{"compound": "gallium(III) arsenide", "system": "Ga-site Zn neighboring a Ga-on-As antisite (Zn_Ga–Ga_As), charge -1, atom: As with 1 Zn at 2.39 Å and 3 Ga at 2.44 to 2.46 Å, 2.4 Å from the defect", "method": "HSE06 ΔSCF on r2SCAN geometries", "remark": "such values missed their lab check; one k-point can split like atoms by about 0.3 eV", "EB(As 3d) − EB(As 3d, perfect crystal) [eV]": -0.35}
{"compound": "Al2O3 on In0.5Ga0.5As(110)", "system": "As atom (bonded to 1 Si at 2.42 Å, 1 Ga at 2.49 Å and 1 In at 2.67 Å; bonded to the added Si; 0.6 Å into the In0.5Ga0.5As from the interface) at a Ga dangling bond (backed by three As) with Si in place of the Ga (charge +1; spin moment 1 μB; 1.0 Å into the In0.5Ga0.5As from the interface) in a stack", "method": "HSE06 ΔSCF", "remark": "atoms' shifts narrowly missed their lab check; one small model of the interface; the alloy is an ordered stand-in; the mean of any spin-split line", "EB(As 3d) − ⟨EB⟩(As 3d inside defect-free In0.5Ga0.5As) [eV]": 0.36}